Calculated properties

Task: estimate the PET-OMat-S (machine-learned potential) result for a neutral Hf vacancy in Hf1 K2 Pb1 Se4 [P2/m] (32-atom supercell, elemental reference states).
Answer: E<sub>f</sub> 5.9 eV

Task: estimate the HSE06 result for a neutral O self-interstitial in Bi2 Ir1 Li1 O6 [R3] (30-atom supercell, elemental reference states) (remark: doubtful: it includes the strain energy of another functional's geometry).
Answer: E<sub>f</sub> 1.7 eV